First-principles data

Boltzmann equation in r²SCAN+U predicts that MnAl2O4 spinel (space group Fd-3m) (temperature: 100) has a mean relative phonon linewidth at 100 K (BTE, r2SCAN+U) of 0.10 %.
Boltzmann equation in r²SCAN+U predicts that Ni4(PO4)3 (space group I-42d) (temperature: 100, grain: 60) has a mean relative phonon linewidth at 100 K (BTE, r2SCAN+U) of 0.26 % and a coherence fraction κC/κL at 100 K (r2SCAN+U, BTE) of 0.73 %.